First-principles data

tetragonal Pd2AgGa (space group P4/mmm, tetragonal); LDA; density of states within about 0.2 eV of the Fermi level: 0.289 states/eV per atom; mean Fermi velocity: 8.728 10⁵ m/s
tetragonal PtIn6 (space group P4/mmm, tetragonal); BEEF-vdW (remark: doubtful); density of states within about 0.2 eV of the Fermi level: 0.542 states/eV per atom
tetragonal YZr2N3 (space group I4/mmm, tetragonal), under biaxial strain of -1% in the (001) plane; AM05; density of states within about 0.2 eV of the Fermi level: 0.258 states/eV per atom; energy relative to the unstrained cell: 4.863 meV/atom; mean in-plane stress, positive in tension: -5.925 GPa
orthorhombic Sr2CoRuFe2Si4 (space group C222, orthorhombic); r2SCAN; density of states within about 0.2 eV of the Fermi level: 0.602 states/eV per atom
hexagonal ZnAg6Al (space group P-6m2, hexagonal), keeping the MgAg6Al lattice; LDA (VWN); density of states within about 0.2 eV of the Fermi level: 0.325 states/eV per atom
rhombohedral In4PNSb2 (space group R3m, rhombohedral); HSE06; density of states within about 0.2 eV of the Fermi level: 0.100 states/eV per atom
BiSbAs2 (space group R3m), -0.5% uniaxial strain along [1-100]; HSEsol; density of states within about 0.2 eV of the Fermi level: 0.105 states/eV per atom
tetragonal CaPdRhP2 (space group I-4m2, tetragonal); WC; density of states within about 0.2 eV of the Fermi level: 0.529 states/eV per atom
tetragonal NbAu2Ag (space group P4/mmm, tetragonal); HSE06; density of states within about 0.2 eV of the Fermi level: 0.527 states/eV per atom; mean Fermi velocity: 6.145 10⁵ m/s
orthorhombic Si3C (space group Imm2, orthorhombic), under biaxial strain of -4.5% in the (001) plane; LDA; density of states within about 0.2 eV of the Fermi level: 0.252 states/eV per atom; energy relative to the unstrained cell: 38.21 meV/atom; mean in-plane stress, positive in tension: -8.894 GPa
rhombohedral WAl5 (space group R32, rhombohedral), +3.6% [1-100] uniaxial strain; HSE06; density of states within about 0.2 eV of the Fermi level: 0.221 states/eV per atom; energy relative to the unstrained cell: 9.225 meV/atom; uniaxial stress, positive in tension: 5.087 GPa
Zr2TiGa (space group P4/mmm); SCAN+rVV10; density of states within about 0.2 eV of the Fermi level: 0.810 states/eV per atom; mean Fermi velocity: 3.009 10⁵ m/s
cubic ScRuNiAl (space group F-43m, cubic); PBEsol; density of states within about 0.2 eV of the Fermi level: 0.268 states/eV per atom; mean Fermi velocity: 3.558 10⁵ m/s
Au2AgZn (space group P4/mmm); PBEsol; density of states within about 0.2 eV of the Fermi level: 0.264 states/eV per atom; mean Fermi velocity: 11.50 10⁵ m/s; shear modulus (Hill average): 24.83 GPa; Young's modulus (Hill average): 70.44 GPa; elastic constant C11: 155.4 GPa; elastic constant C12: 132.5 GPa
tetragonal BaNi2P2 (space group I4/mmm, tetragonal), +3.6% biaxial strain in (001), no Poisson relaxation; HSE06 (remark: doubtful: it relaxed to a cell whose proportions differ from the given one's by over 8%); density of states within about 0.2 eV of the Fermi level: 0.472 states/eV per atom; energy relative to the unstrained cell: 30.24 meV/atom; mean in-plane stress, positive in tension: 6.626 GPa
rutile iridium oxide; r2SCAN; density of states within about 0.2 eV of the Fermi level: 0.479 states/eV per atom; Drude plasma energy (mean over directions): 3.900 eV; Drude plasma energy (in the basal plane): 4.218 eV; Drude plasma energy (along c): 3.172 eV; resistivity times mean free path, ρλ (mean over directions): 12.09 10⁻¹⁶ Ω m²; resistivity times mean free path, ρλ (in the basal plane): 10.77 10⁻¹⁶ Ω m²
monoclinic CuPt7Ge2 (space group Cm, monoclinic); HSE06 (remark: doubtful); density of states within about 0.2 eV of the Fermi level: 0.399 states/eV per atom
rhombohedral YScAsTe (space group R3m, rhombohedral); AM05; density of states within about 0.2 eV of the Fermi level: 0.525 states/eV per atom; mean Fermi velocity: 3.643 10⁵ m/s
tetragonal CsCdBi (space group P4/nmm, tetragonal); HSE06; density of states within about 0.2 eV of the Fermi level: 0.071 states/eV per atom
hexagonal Ni3Ag2Bi (space group P-6m2, hexagonal); PBEsol; density of states within about 0.2 eV of the Fermi level: 0.825 states/eV per atom; shear modulus (Hill average): 38.72 GPa; Young's modulus (Hill average): 104.9 GPa; elastic constant C11: 183.6 GPa; elastic constant C12: 104.1 GPa; elastic constant C13: 79.68 GPa
MgLa4Al (space group P4/mmm); r2SCAN+D4 (remark: doubtful); density of states within about 0.2 eV of the Fermi level: 1.209 states/eV per atom
hexagonal ZrRh2 (space group P63/mmc, hexagonal); PBEsol; density of states within about 0.2 eV of the Fermi level: 0.538 states/eV per atom; shear modulus (Hill average): 62.19 GPa; Young's modulus (Hill average): 169.8 GPa; elastic constant C11: 325.9 GPa; elastic constant C12: 193.7 GPa; elastic constant C13: 120.2 GPa
RuB (space group P-6m2); WC; density of states within about 0.2 eV of the Fermi level: 0.281 states/eV per atom; mean Fermi velocity: 6.522 10⁵ m/s
cubic V6CoPd (space group Pm-3, cubic); HSE06; density of states within about 0.2 eV of the Fermi level: 0.887 states/eV per atom
cubic ZnPd2Cu (space group Fm-3m, cubic), under biaxial strain of -1.6% in the (110) plane; WC; density of states within about 0.2 eV of the Fermi level: 0.174 states/eV per atom; mean Fermi velocity: 9.506 10⁵ m/s
trigonal NiCuSb2 (space group P-3m1, trigonal); rSCAN; density of states within about 0.2 eV of the Fermi level: 0.342 states/eV per atom; mean Fermi velocity: 7.878 10⁵ m/s
hexagonal LaAuAs (space group P63/mmc, hexagonal); LDA; density of states within about 0.2 eV of the Fermi level: 0.871 states/eV per atom
CaAg2Si2 (space group I4/mmm); r2SCAN; density of states within about 0.2 eV of the Fermi level: 0.267 states/eV per atom; Drude plasma energy (mean over directions): 5.519 eV; Drude plasma energy (in the basal plane): 5.137 eV; Drude plasma energy (along c): 6.214 eV; resistivity times mean free path, ρλ (mean over directions): 15.02 10⁻¹⁶ Ω m²; resistivity times mean free path, ρλ (in the basal plane): 17.45 10⁻¹⁶ Ω m²
orthorhombic ZrIrCu (space group Cmcm, orthorhombic), at 20 gigapascals; TM; density of states within about 0.2 eV of the Fermi level: 0.569 states/eV per atom
tetragonal YNi2SiP (space group I4mm, tetragonal); TM; density of states within about 0.2 eV of the Fermi level: 0.424 states/eV per atom
Ti2IrSi5 (space group C222), on the lattice of Ti2IrAl5; TM; density of states within about 0.2 eV of the Fermi level: 0.540 states/eV per atom
hexagonal WMoVC3 (space group P-6, hexagonal); revTPSS; density of states within about 0.2 eV of the Fermi level: 0.483 states/eV per atom